{"formula": "beta-Ga2O3", "sg": "C2/m", "case": "complex of a Ga vacancy and a H interstitial defect (V_Ga–H_i), charge -1, spin 1/2, on the Ga site with 4 O at a mean 1.84 Å, about Cs symmetry, nucleus: Ga with 4 O at 1.83 to 1.87 Å, 3.24 Å from the atom with the most spin, mean of 2 alike", "xc": "PBEsol on HSE06 geometries", "remark": "the isotropic part lacks core polarization", "⁶⁹Ga isotropic hyperfine coupling [MHz]": -4.49, "Ga-69 dipolar hyperfine constant A_dip (A∥ = A_iso + 2A_dip) [MHz]": 0.39}
{"formula": "two-atom system of uncharged Y and Lu in free space", "case": "lowest state identified, negative values mean the lutetium end is negative", "xc": "scalar-relativistic r2SCAN", "dipole moment with the atoms 1.4 Å apart [D]": -0.54, "dipole moment with the atoms 1.5 Å apart [D]": -0.55, "dipole moment with the atoms 1.6 Å apart [D]": -0.60, "dipole moment with the atoms 1.8 Å apart [D]": -2.45, "dipole moment with the atoms 2 Å apart [D]": -1.31, "dipole moment with the atoms 2.2 Å apart [D]": -1.77}
{"formula": "unfunctionalized TiN(100)", "case": "ordered monolayer of the phosphonic acid C12H27O3P (R-PO(OH)2 → RPO3* + H2, R = dodecyl)", "xc": "r2SCAN+rVV10 on rev-vdW-DF2 geometries", "remark": "this kind of calculation missed its lab check", "surface coverage that minimizes the energy per molecule (out of 3.2, 3.74 and 4.48) [molecules/nm²]": 3.20}
{"formula": "amorphous Al2O3 slab carrying 7.2 F atoms per nm² of surface", "case": "etch step *AlF + HCl(g) → *AlF-Cl + H (on 1 O) (HCl splitting its H-Cl bond), at a site with one Al that starts bonded to F at 1.78, O at 1.80, O at 1.88, O at 1.88 and O at 1.88 Å, 1.11 nm² cell", "xc": "HSE06-D3(BJ)//r2SCAN+rVV10", "remark": "not checked against measurements; one patch of a glass that a learned potential made; one site of one small amorphous model; the surface is metastable, as it has a lower form", "reactant adsorption energy (negative if bound) [eV]": -0.67}
{"formula": "gas-phase ion-pair formation e⁻ + SeH(OEt) → SeH⁻ + OEt⁺ (rearranged) + e⁻", "xc": "ωB97M-V//ωB97X-D3(BJ)", "remark": "not checked against measurements", "thermochemical onset at 0 K [eV]": 6.27}
{"formula": "the reaction CH2CCH* + O* → CHCCH* + OH* on Mo(321)", "xc": "optB88-vdW//rev-vdW-DF2", "remark": "not checked against measurements", "Δ_rE for separately adsorbed species [eV]": 0.39}
{"formula": "gas-phase dissociation AlMe(OH2) → Al(OH2) + CH3", "xc": "r2SCAN-D4//ωB97X-D3(BJ)", "remark": "not checked against measurements; a structure keeps a stray imaginary mode", "energy required to break the bond at T = 0 K [eV]": 2.78}
{"formula": "bare Cu(111)", "case": "reaction CoCp2 → C10H9Co* + H* (by C-H scission; CoCp2 = bis(cyclopentadienyl)cobalt) at a full inhibitor layer of acetic acid (bound by AcOH → C2H3O2* + ½ H2; 6.7 per nm²), less one molecule per cell,, 1.48 nm² cell, gas at 10 Pa", "xc": "transition-state theory on optB88-vdW//r2SCAN+rVV10", "remark": "not checked against measurements; the inhibitors move aside, over an unknown barrier; with estimated vibrations", "activation energy for reaction out of the adsorbed state from the Arrhenius equation at 250 °C [eV]": 2.06, "log10[k(250 °C)/s⁻¹] for the adsorbed precursor state reacting": -8.6, "decadic logarithm of the reverse reaction rate constant, k in s⁻¹, at 250 °C": 8.3, "log10 of the reactive sticking probability at 250 °C": -16.9}
{"formula": "4H-SiC", "case": "P substitutional on C (P_C), most stable configuration of each charge state", "xc": "HSE06", "remark": "not checked against measurements", "defect relaxation volume in charge state +1 at E_F = E_VBM [Å³]": 11.5, "relaxation volume for q = +1, E_F at the CBM [Å³]": 11.9, "strain derivative of the defect formation energy, dE_f/dε, for biaxial tension in the (001) plane, q = +1, E_F at the VBM [meV/%]": -334, "dE^f/dε under [100] uniaxial tension, charge state +1, E_F = E_V [meV/%]": -132}
{"formula": "gaseous (3-dimethylaminopropyl)dimethylindium (InMe2(dmp))", "case": "C atom (bonded to 3 H and In; one of 2 alike), molecule in vacuo", "xc": "PBEsol ΔSCF on r2SCAN+rVV10 geometries", "remark": "its lab check passed, but lacked some of these elements", "C 1s binding energy (referenced to the vacuum level, calibrated to one measured line) [eV]": 288.84, "C 1s XPS peak shift in binding energy, referenced to C with 4 bonded H neighbours in CH4 vapour [eV]": -2.00}
{"formula": "a-SiO2 (4.1 OH/nm²)", "case": "Hf atom (bonded to 4 F, and to 2 O of the surface) of intact adsorbed HfF4, areal coverage of 0.69 per square nanometer", "xc": "r2SCAN ΔSCF on r2SCAN+rVV10 geometries", "remark": "its lab check passed, but had no case like this; one small patch, and a learned potential made the glass; the surface is metastable, as it has a lower form; its calibration, in a metal, may not carry over; less sure for a transition metal in a compound", "hafnium 4f7/2 ionisation energy referred to the adsorbate-free surface's vacuum level after calibration against a single measured line [eV]": 23.27}
{"formula": "reaction of HCl with GeF3–OSiH3 (model compound for oxidized SiGe) that cleaves the Ge–O linkage in aqueous solution", "case": "3 additional explicit water molecules, 1 M preassociated etchant, associative pathway", "xc": "PBE0-D3(BJ)/SMD//B3LYP-D4", "remark": "this method missed its lab check; no saddle was found, so a constrained structure stands in for it; in ωB97M-V/SMD it lies below a neighboring minimum, so is no barrier from that side", "relative Gibbs energy of TS1 (Ge-Cl formation, 25 °C, separated reactants taken as zero) [kJ mol⁻¹]": 28.6}
{"formula": "elementary step Al(CH3)2ClI* → Al(CH3)ClI* + CH3* on θ-CuAl2(001) with Al termination", "xc": "r2SCAN+rVV10//rev-vdW-DF2", "remark": "the same calculation in rev-vdW-DF2 missed its lab check", "forward activation barrier from the adsorbed reactant [eV]": 0.18}
{"formula": "two-atom system of uncharged Ne and Os in free space", "case": "head-on impact, CM-frame energies, lowest electronic state obtained", "xc": "scalar-relativistic CCSD(T)", "remark": "not checked against measurements", "distance of closest approach at 300 eV [Å]": 0.725}
{"formula": "substitutional Al on the Ti site 4.5 Å below the Si-terminated C49-TiSi2(021) surface", "case": "axes a < c < b", "xc": "rev-vdW-DF2", "remark": "the real surface would probably be partly covered by its own adatoms; metastable, as a structure with a displaced host atom lies lower", "Al height above the topmost atoms of the clean surface [Å]": -4.31, "displacement Δr of Al from its nominal lattice site [Å]": 0.17, "minimum Al–Si interatomic distance [Å]": 2.55, "Bader charge of the aluminum atom [e]": 1.72, "Δr_max (host atoms) [Å]": 0.17}
{"formula": "Cu substituting for Al at the metastable form of the coincidence interface of RuAl(110) with O-terminated α-quartz SiO2(0001)", "case": "one solute atom per 1.26 nm², with SiO2 strained 1.1% and -1% to fit a 10:6 surface-cell match at 0° rotation", "xc": "r²SCAN", "remark": "this method missed its lab check; an idealized interface, with no sites tried inside the SiO2; the partner has distorted; the clean interface may be only metastable; may not be fully relaxed; the host has moments that may be an artifact; the interface was relaxed in a higher electronic state; the conductor would break within itself first; the fracture surfaces are metastable; the bare oxygen-rich face may have a lower form", "Rice-Wang embrittlement energy per solute atom, signed negative for embrittlers and positive for cohesion enhancers, solute ending up on the RuAl fracture surface [eV]": -0.43, "change in work of separation per unit area, solute on the RuAl fracture surface [J/m^2]": -0.05}
{"formula": "gas-phase dissociative electron attachment e⁻ + SnH3(NHMe) → SnH3 + NHMe⁻", "xc": "PBE0-D3(BJ)//ωB97X-D3(BJ)", "remark": "not checked against measurements", "thermochemical onset at 0 K [eV]": 2.40}
{"formula": "gaseous RuCl(CO)⁻", "case": "triplet, anion of: carbonylchlororuthenium", "xc": "r2SCAN-D4//ωB97X-D3(BJ)", "remark": "the singlet is spin-contaminated, so the true gap is probably about twice this", "singlet energy relative to the triplet (without ZPE) [eV]": 0.36}
{"formula": "reaction Al(SiCl3)Cl2(g) + e⁻ → AlCl2⁻(g) + SiCl3(g)", "xc": "B2GP-PLYP-D3(BJ)//ωB97X-D3(BJ)", "remark": "not checked against measurements", "thermochemical onset at 0 K [eV]": 0.74}
{"formula": "Ni adatom on MnP-structured NiSi(011) with Si termination", "case": "unreconstructed, termination with the lowest surface energy", "xc": "r²SCAN", "remark": "this method missed its lab check on pure metals' adatoms; uses lower magnetic states in which it wasn't relaxed", "E_m (∥ [100]) [eV]": 0.98, "sum of formation and migration energies for diffusion along [100], stoichiometric composition at 300 °C [eV]": 2.11, "migration barrier across [100] [eV]": 0.67, "total activation energy of diffusion (E_form + E_mig), direction perpendicular to [100], stoichiometric crystal at 300 °C [eV]": 1.79}
{"formula": "w-AlN", "case": "Al vacancy (V_Al), most stable configuration of each charge state", "xc": "r²SCAN", "remark": "not checked against measurements", "charge-state transition level (-1/-2) referenced to the VBM [eV]": 1.95, "pressure derivative of the (-1/-2) level position above the valence-band maximum [meV/GPa]": 10, "linear pressure coefficient of E_CBM − ε(-1/-2) [meV/GPa]": 32}
{"formula": "gas-phase dissociative ionization e⁻ + BH(NEtMe) → BH + NEtMe⁺ (rearranged) + 2 e⁻", "xc": "r2SCAN-D4//ωB97X-D3(BJ)", "remark": "not checked against measurements", "thermochemical onset at 0 K [eV]": 10.28}
{"formula": "gas-phase dissociative electron attachment e⁻ + GaF3(NHMe2) → GaF2(NHMe2)⁻ (as loosely held pieces) + F", "xc": "ωB97M-V//ωB97X-D3(BJ)", "remark": "not checked against measurements", "thermochemical onset at 0 K [eV]": 3.51}
{"formula": "amorphous Si3N4 with 4.3 NH2 and 4.3 NH per nm²", "case": "reaction Ru(C6H6)(chd) → Ru(C6H6)* + chd (Ru(C6H6)(chd) = (benzene)(1,3-cyclohexadiene)ruthenium) at a full inhibitor layer of acetic acid (bound by AcOH + NH2* → C2H3O2* + NH3; 4.3 per nm²), 1.16 nm² cell", "xc": "rev-vdW-DF2//r2SCAN+rVV10", "remark": "not checked against measurements; its edge-sharing tetrahedra may be unusually reactive; one patch of a glass that a learned potential made; the slab has a lower form", "ΔE_r for non-interacting reactants going to non-interacting products [eV]": 2.47}